Compound, Space group, Method, Remark, Result
NaLiCdO₂, C2/m, HSEsol, doubtful, mh* (harmonic average over directions) 0.969 m0
Li₂SnPbBr₆, Pm, GGA-PBEsol, -, "mh* (harmonic average over directions) 2.081 m0; shear modulus (VRH average) 3.87 GPa; VRH Young's modulus 10.27 GPa; highest phonon frequency at q = 0 for the cell used in the calculation 336.6 cm-1; energy of mixing ΔE_mix (reference states: LiSnBr₃ and LiPbBr₃, both in space group P21/m) 0.322 meV/atom; Hill-averaged Poisson ratio 0.327"
Sc₃In₂AlN₆, Amm2, r2SCAN meta-GGA, doubtful, mh* (harmonic average over directions) 0.600 m0
ordered Ba₀.₅Sr₀.₅BiBS₄, Cm, GGA-PBEsol, -, mh* (harmonic average over directions) 0.621 m0; highest phonon frequency at q = 0 for the cell used in the calculation 896.2 cm-1
ordered BiSbSTe₁.₅Se₀.₅, Cm, r2SCAN+D3(BJ), -, "mh* (harmonic average over directions) 0.129 m0; highest phonon frequency at q = 0 for the cell used in the calculation 237.4 cm-1; energy of mixing ΔE_mix (reference states: BiSbSTe₂ and BiSbSSe₂, both in space group C2/m) 12.76 meV/atom"
stannite copper cadmium germanium sulfide, -, DFT-LDA, -, mh* (harmonic average over directions) 0.196 m0
K₂NaBi, P6₃/mmc, r2SCAN meta-GGA, -, mh* (harmonic average over directions) 0.616 m0
Cd2HgZnSe4, I-4, GGA-PBEsol, doubtful: the gap is so narrow that the bands may be inverted, mh* (harmonic average over directions) 0.066 m0
MgSn₂S₂Se, I4/mmm, GGA-PBEsol, -, mh* (harmonic average over directions) 0.150 m0; median photon energy hν for optical transitions 2.322 eV
Rb2HfBr4I2, C2/m, AM05, doubtful, mh* (harmonic average over directions) 2.501 m0
RbK₂LaBr₆, R3, N12, doubtful, mh* (harmonic average over directions) 8.689 m0
Be2Zn3S4Te, R3m, GGA-PBEsol, -, mh* (harmonic average over directions) 0.359 m0; shear modulus (VRH average) 39.28 GPa; VRH Young's modulus 100.6 GPa; elastic stiffness constant C11 131.2 GPa; elastic stiffness constant C12 53.57 GPa
CdSnGeO₄, Pmc2₁, r2SCAN meta-GGA, -, mh* (harmonic average over directions) 0.847 m0
ordered Cd₀.₂₅Zn₀.₇₅Se₀.₅S₀.₂₅Te₀.₂₅, Cm, GGA-PBEsol, doubtful: the gap is so narrow that the bands may be inverted, mh* (harmonic average over directions) 0.186 m0
RbGaC₂O₆, R3̄, DFT-LDA, doubtful, mh* (harmonic average over directions) 3.586 m0
NaSrAs, F-43m, DFT-LDA, doubtful, mh* (harmonic average over directions) 1.116 m0
ordered GaAs₀.₂₅P₀.₂₅Sb₀.₅, I4̄, GGA-PBEsol, -, "mh* (harmonic average over directions) 0.079 m0; shear modulus (VRH average) 38.58 GPa; VRH Young's modulus 96.07 GPa; highest phonon frequency at q = 0 for the cell used in the calculation 339.8 cm-1; energy of mixing ΔE_mix (reference states: Ga₂AsSb and Ga₂PSb, both in space group I4̄2d) 1.080 meV/atom; Hill-averaged Poisson ratio 0.245"
ordered ZnS₀.₂₅Se₀.₅Te₀.₂₅, I4̄2m, DFT-LDA, -, mh* (harmonic average over directions) 0.252 m0; shear modulus (VRH average) 31.38 GPa; VRH Young's modulus 81.92 GPa; elastic stiffness constant C11 96.67 GPa; elastic stiffness constant C12 56.41 GPa
Mg₂Cd₂Zn₂SO₅, C2, GGA-PBEsol, -, mh* (harmonic average over directions) 0.468 m0; shear modulus (VRH average) 27.68 GPa; VRH Young's modulus 76.46 GPa; Hill-averaged Poisson ratio 0.381; polycrystalline longitudinal elastic wave velocity vl 5.396 km s⁻¹
ordered Cd₀.₂₅Zn₀.₇₅Se₀.₇₅Te₀.₂₅, Pmm2, revTPSS, -, mh* (harmonic average over directions) 0.224 m0
BaAg₂SiS₃Se, P1, GGA-PBEsol, -, mh* (harmonic average over directions) 0.377 m0; shear modulus (VRH average) 17.87 GPa; VRH Young's modulus 47.43 GPa; Hill-averaged Poisson ratio 0.327; polycrystalline longitudinal elastic wave velocity vl 3.717 km s⁻¹
Ag2NaIrH6, Fm-3m, GGA-PBEsol, -, mh* (harmonic average over directions) 0.857 m0; highest phonon frequency at q = 0 for the cell used in the calculation 2334 cm-1
CaSnN₂O₈, C2/m, GGA-PBEsol, doubtful, mh* (harmonic average over directions) 1.761 m0
Mg2CaI6, C2/m, r2SCAN+D4, -, mh* (harmonic average over directions) 0.716 m0